With optB88-vdW//r2SCAN+rVV10, we obtain for the reaction HfCl4 → HfCl3* + Cl* at a full inhibitor layer of butanoic acid (bound by nPrCOOH + OH* → C4H7O2* + H2O; 5.0 per nm²) on amorphous HfO2 with 6.7 OH per nm² (1.19 nm² cell) (remark: not checked against measurements; in the adsorbed product the ligand only bridges to the surface; one patch of a glass that a learned potential made; other bonds change too; the inhibitors move aside, over an unknown barrier) an E(adsorbed products) − E(separated reactants) of -0.52 eV.